DFT results

- reduced-density amorphous InGaZnO4 (ρ = 5.53 g cm⁻³), Ga atom (bonded to 3 O and 1 H; to 4 O without the defect; 1.67 Å from the defect) at an O vacancy holding one H (charge +1; as H on metal; the missing O was bonded to 1 Ga and 2 Zn; nearest metals Ga at 1.7 Å, Zn at 2.0 Å, Ga at 3.0 Å, Zn at 3.1 Å and Ga at 3.7 Å): LAK on r2SCAN geometries (remark: such values missed their lab check; a learned potential made the glass; the sign means little, as η is near 1) C_Q (e²qQ/h) of ⁷¹Ga 14.5 MHz
- Br⁻ production by DEA to gas-phase FeBr2 with FeBr as the neutral fragment: r2SCAN-D4//ωB97X-D3(BJ) (remark: not checked against measurements; a ground state's spin is unsure) thermochemical threshold at 0 K 0.82 eV